When TaI* → Ta* + I* bond scission on Al-terminated Al3Ta (110) pre-covered with 17.2 Al nm⁻² (1.4 nm² surface supercell) is calculated with r²SCAN+rVV10//rev-vdW-DF2 (remark: the same calculation in rev-vdW-DF2 missed its lab check on clean surfaces' barriers; the surface itself rearranges; an adsorbed state may be short-lived; the barrier may be far too high, as the path may not begin at the reactant's lowest pose; only an estimate, as no saddle converged; the top lies below the separated reactants or products), the activation barrier from the adsorbed reactant is 0.64 eV and the reverse activation barrier from the separately adsorbed products is -0.30 eV. We ran DD-PBE0 on HSE06 geometries on Hf on Y's site next to a vacancy of Y in cubic Y2O3 (Ia-3) (charge -1, spin 1/2, on the Y site with 6 O at a mean 2.28 Å and the Y site with 6 O at a mean 2.28 Å, about C1 symmetry, nucleus: Y with 6 O at 2.11 to 2.40 Å, 2.4 Å from the atom with the most spin) (remark: this charge is never the stable one; the isotropic part lacks core polarization) and found that its isotropic ⁸⁹Y hyperfine coupling a is 5.14 MHz and its axial ⁸⁹Y hyperfine coupling b (A∥ = a + 2b) is -0.68 MHz. When the reaction O-SiHMe(OEt)* + H2O → O-SiHMe(OH)* + EtOH (co-reactant's ligand exchange; following O-H* + SiHMe(OEt)2 → O-SiHMe(OEt)* + EtOH; the grafted Si is bonded to one O of the surface) on SiO2(101) (α-cristobalite, 4.9 single silanols/nm²) (1.63 nm² surface cell) is calculated with HSE06-D3(BJ)//r²SCAN+rVV10 with a ωB97M-V cluster correction (remark: r2SCAN+rVV10 missed its lab check on barriers; a higher saddle may lie on the way), the activation barrier (from the adsorbed state) is 1.40 eV, the transition-state energy (relative to the separated reactants) is 0.64 eV and the reverse barrier (from the adsorbed products) is 1.37 eV. We ran HSE06 on Mn replacing W (Mn_{W}) in WO3 (P2_1/c) (chemical potentials referenced to the elemental phases) (remark: an unsure finite-size correction; a hybrid suits this metal reservoir poorly; not checked against measurements) and found that its formation energy with Fermi level at valence band top (charge -5) is 16.13 eV. When Ti in an interstitial position (Ti_{i}) in zinc-blende BAs (charge state +1, 3 unpaired electrons, free-carrier scattering neglected) is calculated with r²SCAN + T-matrix and Boltzmann transport (remark: this method missed its lab check on dopants that give free carriers; leaves out scattering by the defect's spin or reorientation), the threshold defect concentration (lowering the lattice thermal conductivity at 300 K by 10%) is 2.7e+17 cm⁻³ and the threshold defect concentration (lowering the lattice thermal conductivity at 300 K by 50%) is 2.9e+18 cm⁻³. We ran HSE06 on a regular C-C bond with added NH near the interface of SiO2 on the polar faces of 4H-SiC (model 4) (1.1 Å deep in 4H-SiC, interface 1, Si-face (0001) 4H-SiC/SiO2) (remark: one site in one model; the defect moves or rebonds away from this site) and found that its net spin moment (charge state +2) is 0.00 μB. When a-Ni36Al24O40 (melt-quenched, ferromagnetic initial moments) is calculated with LDA on PBEsol geometries (remark: its elements have begun to separate, so it may depend on the cell's size; one sample has a void; a learned potential made the glass), the density of states at the Fermi level is 0.65 states/(eV atom). We ran DD-PBE0 on HSE06 geometries on Fe replacing Si (Fe_{Si}) in zinc-blende SiC (3C polytype, charge +1, spin 1/2, about D2d symmetry, nucleus: Si with 4 C at 1.88 to 1.91 Å, 3.1 Å from the atom with the most spin, mean of 8 alike) (remark: the ground state is unsure; may be spin-contaminated; the isotropic part lacks core polarization) and found that its isotropic ²⁹Si hyperfine coupling a is -7.39 MHz and its axial ²⁹Si hyperfine coupling b (A∥ = a + 2b) is -0.76 MHz. We ran LAK on r²SCAN geometries on an In atom (bonded to 6 O; 2.96 Å from the defect) at interstitial H (charge +1; as a hydroxyl; nearest metals In at 2.5 Å, In at 2.5 Å, In at 2.8 Å, In at 3.0 Å and In at 3.1 Å) in non-crystalline In-Ga oxide of metal composition In:Ga = 2:1 (remark: such values missed their lab check, which had only other elements; a learned potential made the glass) and found that its quadrupole coupling C_Q of ¹¹⁵In is -90 MHz. When the reaction cyclo[C(CH2CH2)CHCHCHCH]* → cyclo[C(CH2CH)CHCHCHCH]* + H* on Ir(100) is calculated with rev-vdW-DF2 (remark: not checked against measurements), the reaction energy (each species adsorbed separately) is -0.50 eV. We ran rev-vdW-DF2 on CH3CCHC(CH3)O adsorbed on Al-terminated NiAl(100) and found that its net Bader charge on the adsorbate is -2.18 e, its work function change on adsorption (one adsorbate per 1.0 nm²) is -0.39 eV and its highest harmonic wavenumber of the adsorbate is 3038 cm-1. We ran DD-r²SCAN on Ti replacing Zn (Ti_{Zn}) in zinc-blende ZnS (F-43m) (total spin moment of 1 μB in the +1 charge state and 2 μB in the 0 charge state) (remark: such values missed their lab check) and found that its relaxation energy (charge +1, from the geometry of charge 0) is 0.41 eV, its Huang Rhys factor (charge +1, from the geometry of charge 0) is 12, its effective phonon energy (charge +1, along the +1/0 configuration coordinate) is 31 meV, its relaxation energy (charge 0, from the geometry of charge +1) is 0.40 eV, its Huang Rhys factor (charge 0, from the geometry of charge +1) is 12 and its effective phonon energy (charge 0, along the +1/0 configuration coordinate) is 31 meV. When Ni(Me-amd) adsorbed on Ni/Si-terminated NiSi(010) (axes b < a < c) (Me-amd: N,N'-dimethylacetamidinate) is calculated with RPBE//rev-vdW-DF2 (remark: the same calculation in rev-vdW-DF2 missed its lab check), the formation energy (against Ni(s), CH4(g), NH3(g) and H2(g)) is 4.08 eV. When gaseous Zr(NMe2)4 (name: tetrakis(dimethylamido)zirconium (TDMAZ)) is calculated with binary-encounter-Bethe (BEB) theory on G0W0 levels//ωB97X-D3(BJ) (remark: not checked against measurements), the total electron-impact ionization cross section at 50 eV is 39.2 Å², the total electron-impact ionization cross section at 70 eV is 41.2 Å², the total electron-impact ionization cross section at 100 eV is 39.9 Å², the total electron-impact ionization cross section at 200 eV is 31.4 Å², the total electron-impact ionization cross section at 500 eV is 18.3 Å² and the total electron-impact ionization cross section at 1000 eV is 11.1 Å². We ran transition-state theory with Eckart tunneling on PBE0-D3(BJ)//ωB97X-D3(BJ) on the gas-phase abstraction Ir(acac)(CO)2 + O → Ir(CH3C(O)CHC(CH2)O)(CO)2 + OH (acac: acetylacetonate) (remark: not checked against measurements) and found that its log10 of the rate constant in cm³ molecule⁻¹ s⁻¹ (100 °C, high-pressure limit) is -12.5, its log10 of the rate constant in cm³ molecule⁻¹ s⁻¹ (200 °C, high-pressure limit) is -12.4, its log10 of the rate constant in cm³ molecule⁻¹ s⁻¹ (300 °C, high-pressure limit) is -12.3 and its log10 of the rate constant in cm³ molecule⁻¹ s⁻¹ (400 °C, high-pressure limit) is -12.2. When the band of the rock of CH3 bonded to C (mixed with the C-C stretch of CH3 bonded to C; the 3rd highest in wavenumber of 4 such; 4 modes per cell) at the reacting site after the step N-H* + Mo(NtBu)2(NMe2)2 → N-Mo(NtBu)2(NMe2)* + HNMe2 on β-Si3N4(0001) with 6.0 NH2 and 6.0 NH per nm² (1.5 nm² cell) is calculated with PBEsol (remark: not checked against measurements; the product may have lower forms; rough, from few k-points), the infrared intensity (per cell, summed over both in-plane directions) is 25 km/mol.